* cyclo[C(C(CH₃)₂)CH(O)CHC(CH₂)CHCH](ads) + O(ads) → cyclo[C(C(CH₂)(CH₃))CH(O)CHC(CH₂)CHCH](ads) + OH(ads) on Ru(0001): harmonic transition-state theory on r2SCAN+rVV10//rev-vdW-DF2 (remark: the same calculation in rev-vdW-DF2 missed its lab check on barriers) log10 of the forward rate constant in s⁻¹ (200 °C, per site at unit coverages) 3.0, log10 of the forward rate constant in s⁻¹ (300 °C, per site at unit coverages) 4.8, log10 of the forward rate constant in s⁻¹ (400 °C, per site at unit coverages) 6.0, log10 of the backward rate constant in s⁻¹ (300 °C, per site at unit coverages) 3.7
* SiH₂F* → SiHF* + H* step on the Si-terminated RhSi(011) slab (MnP prototype, axes b < a < c): harmonic transition-state theory on r2SCAN+rVV10//rev-vdW-DF2 (remark: the same calculation in rev-vdW-DF2 missed its lab check on barriers; the saddle is mainly another motion than the bond's breaking) log10 of the forward rate constant in s⁻¹ (200 °C) 11.6, log10 of the forward rate constant in s⁻¹ (300 °C) 11.8, log10 of the forward rate constant in s⁻¹ (400 °C) 12.0, log10 of the backward rate constant in s⁻¹ (300 °C, per site at unit coverages) 10.0
* transformation of surface-bound Mo(NH₃)Cl₅ into surface-bound Mo(HCl)(NH₂)Cl₄ on the Mo/N-terminated (001) facet of β-phase Mo₂N: harmonic transition-state theory on RPBE//rev-vdW-DF2 (remark: only an estimate, as no saddle converged) log10 of the forward rate constant in s⁻¹ (200 °C) -9.6, log10 of the forward rate constant in s⁻¹ (300 °C) -5.5, log10 of the forward rate constant in s⁻¹ (400 °C) -2.7
* the reaction MoBr2* + H* → MoBr* + HBr* on Si-terminated tetragonal MoSi2(112): harmonic transition-state theory on RPBE//rev-vdW-DF2 log10 of the forward rate constant in s⁻¹ (200 °C, per site at unit coverages) -5.4, log10 of the forward rate constant in s⁻¹ (300 °C, per site at unit coverages) -2.2, log10 of the forward rate constant in s⁻¹ (400 °C, per site at unit coverages) 0.1, log10 of the backward rate constant in s⁻¹ (300 °C, per site at unit coverages) 10.4
* the reaction MoOCl4* → MoCl4* + O* on Mo(110) precovered with 5.3 H per nm², 1.12 nm² cell: harmonic transition-state theory on optB88-vdW//rev-vdW-DF2 (remark: the same calculation in rev-vdW-DF2 missed its lab check on clean surfaces' barriers; an adsorbed state may be short-lived; it may split as it lands; the saddle has no imaginary mode on a rigid slab; may be too fast, as any rise to the separated fragments isn't counted) log10 of the forward rate constant in s⁻¹ (200 °C) 12.5, log10 of the forward rate constant in s⁻¹ (300 °C) 12.5, log10 of the forward rate constant in s⁻¹ (400 °C) 12.5
* C–C bond cleavage in C2* to give 2 C* on Ir(211): harmonic transition-state theory on optB88-vdW//rev-vdW-DF2 (remark: the same calculation in rev-vdW-DF2 missed its lab check on barriers) log10 of the forward rate constant in s⁻¹ (200 °C) -1.9, log10 of the forward rate constant in s⁻¹ (300 °C) 0.7, log10 of the forward rate constant in s⁻¹ (400 °C) 2.6, log10 of the backward rate constant in s⁻¹ (300 °C, per site at unit coverages) 1.1
* the reaction BBr3* → BBr2* + Br* on W(110): harmonic transition-state theory on rev-vdW-DF2 (remark: this method missed its lab check on barriers; the saddle is mainly another motion than the bond's breaking) log10 of the forward rate constant in s⁻¹ (200 °C) 11.6, log10 of the forward rate constant in s⁻¹ (300 °C) 11.7, log10 of the forward rate constant in s⁻¹ (400 °C) 11.8, log10 of the backward rate constant in s⁻¹ (300 °C, per site at unit coverages) -13.8, log10 of the reaction probability per collision from the gas (300 °C) 0.0
* H loss from CCHC* to give CCC* and H* on the Si-terminated (210) facet of TiSi (axis convention b < c < a): harmonic transition-state theory on RPBE//rev-vdW-DF2 log10 of the forward rate constant in s⁻¹ (200 °C) -3.1, log10 of the forward rate constant in s⁻¹ (300 °C) -0.3, log10 of the forward rate constant in s⁻¹ (400 °C) 1.7, log10 of the backward rate constant in s⁻¹ (300 °C, per site at unit coverages) 4.4
* the reaction cyclo[CH(SiCl2)CHCHCHCH]* → cyclo[CH(SiCl)CHCHCHCH]* + Cl* on Si-terminated NbSi2(10-12): harmonic transition-state theory on r2SCAN+rVV10//rev-vdW-DF2 (remark: the same calculation in rev-vdW-DF2 missed its lab check on barriers) log10 of the forward rate constant in s⁻¹ (200 °C) 11.2, log10 of the forward rate constant in s⁻¹ (300 °C) 11.5, log10 of the forward rate constant in s⁻¹ (400 °C) 11.7, log10 of the backward rate constant in s⁻¹ (300 °C, per site at unit coverages) 8.8
* reaction CH₃CH(CH₃)NC(CH₃)NC(CH₂)CH₂* + O* → CH₃C(CH₃)NC(CH₃)NC(CH₂)CH₂* + OH* on the Cu(111) surface: harmonic transition-state theory on optB88-vdW//rev-vdW-DF2 (remark: the same calculation in rev-vdW-DF2 missed its lab check on barriers) log10 of the forward rate constant in s⁻¹ (200 °C, per site at unit coverages) 3.9, log10 of the forward rate constant in s⁻¹ (300 °C, per site at unit coverages) 5.5, log10 of the forward rate constant in s⁻¹ (400 °C, per site at unit coverages) 6.6, log10 of the backward rate constant in s⁻¹ (300 °C, per site at unit coverages) 4.2
* reaction RhCl(CO)₂* + Zn* → Rh(CO)₂* + ZnCl* on the Rh(111) surface: harmonic transition-state theory on RPBE//rev-vdW-DF2 (remark: close to its periodic image, so may depend on the cell's size; a lower path, on which other bonds change too, may exist) log10 of the forward rate constant in s⁻¹ (200 °C, per site at unit coverages) 11.2, log10 of the forward rate constant in s⁻¹ (300 °C, per site at unit coverages) 11.6, log10 of the forward rate constant in s⁻¹ (400 °C, per site at unit coverages) 11.9, log10 of the backward rate constant in s⁻¹ (300 °C, per site at unit coverages) 8.0
* surface reaction cyclo[C(CH₂CH₃)(SiI)CHCHCHCH](ads) → EtCp(ads) + SiI(ads) on Si-terminated IrSi(011) (b < a < c setting): harmonic transition-state theory on RPBE//rev-vdW-DF2 log10 of the forward rate constant in s⁻¹ (200 °C) 3.8, log10 of the forward rate constant in s⁻¹ (300 °C) 5.4, log10 of the forward rate constant in s⁻¹ (400 °C) 6.6